[the study of adsorption in HSE06+D4 (starting from r²SCAN's structures)] Sc2CaO4 in Pnma, #62, (010) surface: HSE06-D4 Ead of F = -0.225 eV
[the study of adsorption in HSE06+D4 (starting from r²SCAN's structures)] InLaSrO4 in Pca21, #29, (100) surface: HSE06-D4 Ead of F = 0.383 eV
[the study of adsorption in HSE06+D4 (starting from r²SCAN's structures)] rock-salt CaO in Fm-3m, (100) surface: HSE06-D4 Ead of F = 1.119 eV
[the study of adsorption in HSE06+D4 (starting from r²SCAN's structures)] MgBaO2 in P3121, #152, (01-12) surface: HSE06-D4 Ead of F = -1.173 eV
[the study of adsorption in HSE06+D4 (starting from r²SCAN's structures)] ZrLa2O5 in Pnma, #62, (101) surface: HSE06-D4 Ead of F = 0.73 eV
[the study of adsorption in HSE06+D4 (starting from r²SCAN's structures)] Ga2Sr3O6 in I4/mmm, #139, (101) surface: HSE06-D4 Ead of F = 0.487 eV
[the study of adsorption in HSE06+D4 (starting from r²SCAN's structures)] ordered Ba0.5Sr0.5O2 in C2/m, #12, (100) surface: HSE06-D4 Ead of F = 0.618 eV
[the study of adsorption in HSE06+D4 (starting from r²SCAN's structures)] CaFe2O4-type La2BaO4, (100) surface: HSE06-D4 Ead of F = 0.067 eV
[the study of adsorption in HSE06+D4 (starting from r²SCAN's structures)] SrCa3O4 in Cmmm, (021) surface: HSE06-D4 Ead of F = 0.932 eV
[the study of adsorption in HSE06+D4 (starting from r²SCAN's structures)] Ruddlesden-Popper TiSr2O4, (001) surface: HSE06-D4 Ead of F = 0.806 eV
[the study of adsorption in HSE06+D4 (starting from r²SCAN's structures)] BaCdO2 in Pnma, (011) surface: HSE06-D4 Ead of F = 0.449 eV
[the study of adsorption in HSE06+D4 (starting from r²SCAN's structures)] HfMgO3 in R-3, #148, (0001) surface, slab: large: HSE06-D4 Ead of F = 2.055 eV
[the study of adsorption in HSE06+D4 (starting from r²SCAN's structures)] hexagonal La2O3, (01-11) surface: HSE06-D4 Ead of F = 0.479 eV